DFT results

HSE predicts that Cd$_3$STe$_2$ [#44] ((001)-plane biaxial strain: -1%) has a longest Te bond length in the first coordination shell of 2.836 angstrom and an out-of-plane strain normal to (001) of 1.345 %.
HSE predicts that ordered Cd$_{0.5}$Zn$_{0.5}$Te [#25] ((001)-plane biaxial strain: +2%) has a longest Te bond length in the first coordination shell of 2.836 angstrom and an out-of-plane strain normal to (001) of -2.373 %.
r²SCAN predicts that ordered MgS$_{0.6}$Se$_{0.2}$Te$_{0.2}$ [#44] has a longest Te bond length in the first coordination shell of 2.736 angstrom.
r²SCAN gives Ca5TeSe4 [Immm] (at 1.5 GPa) a longest Te bond length in the first coordination shell of 3.097 angstrom and a relative volume change of -2.852 %.
r²SCAN gives TeO$_2$ [#5] ((100)-plane biaxial strain: -3%) a longest Te bond length in the first coordination shell of 1.966 angstrom and an out-of-plane strain normal to (100) of 4.231 %.
r²SCAN gives ordered RbAuSe$_{0.5}$Te$_{0.25}$S$_{0.25}$ [#44] (at 2 GPa) a longest Te bond length in the first coordination shell of 2.580 angstrom and a relative volume change of -10.11 %.
r²SCAN predicts that Ni$_2$FeTe$_4$ [#12] (at 5 GPa) has a longest Te bond length in the first coordination shell of 2.666 angstrom and a relative volume change of -4.989 %.
r²SCAN gives ordered PtGeTe$_{0.5}$S$_{0.5}$ [#4] (at 5 GPa) a longest Te bond length in the first coordination shell of 2.607 angstrom and a relative volume change of -3.462 %.